Simulation summary

RPBE on rescaled r2SCAN geometries run on Mo in Im-3m, #229, cleavage along a (100) plane doped with Ta at Mo sites, tantalum sheet concentration 2.52/nm², equivalent to 1 in every 4 primitive planar cells, neutral supercell, split at an interlayer distance of 1.58 Å (remark: not checked against measurements; may be of another magnetic state) finished: change in rigid work of separation per Ta atom relative to the pure crystal = 0.17 eV, ideal cleavage strength (rigid separation, estimated at the opening where the r2SCAN stress peaks) = 37.5 GPa, relative change in cohesive strength vs. the pure crystal (estimated at the r2SCAN peak-stress separation) = 1.0 %